DFT results

According to r²SCAN shifted to the HSE06 gap + spin-orbit coupling, NaPbLaBr6 (P-31c, No. 163) has a refractive index at 589 nm (across c) of 2.04 and a refractive index at 589 nm (along c) of 2.02.
At the r²SCAN+rVV10 shifted to the HSE06 gap level, Fr3MgH5 (I4/mcm, No. 140) shows a refractive index at 589 nm (across c) of 1.84 and a refractive index at 589 nm (along c) of 1.85.
According to r²SCAN+rVV10 shifted to the HSE06 gap, K8O3Br2 (C2/m, No. 12) has a refractive index at 589 nm (at 49° from a) of 1.71, a refractive index at 589 nm (along b) of 1.73 and a refractive index at 589 nm (at 30° from c) of 1.73.
At the r²SCAN+rVV10 shifted to the HSE06 gap level, C9H14Cl6N2O4 (P2_1, No. 4) shows a refractive index at 589 nm (along b) of 1.63, a refractive index at 589 nm (at 36° from c) of 1.65 and a refractive index at 589 nm (at 29° from a) of 1.72.